Simulation summary

At the r2SCAN+D3(BJ) level, Nb$_3$S$_8$W (R$\bar{3}$m, No. 166) (remark: doubtful: the cell and its end members may not have kept one structure) shows an E$_{mix}$ (ref. NbS$_2$ and WS$_2$, both R$\bar{3}$m) of 7.651 meV/atom.
At the GFN1-xTB (tight binding) level, NbS$_8$W$_3$ (R$\bar{3}$m, No. 166) (remark: doubtful: the cell and its end members may not have kept one structure) shows an E$_{mix}$ (ref. NbS$_2$ and WS$_2$, both R$\bar{3}$m) of -33.13 meV/atom.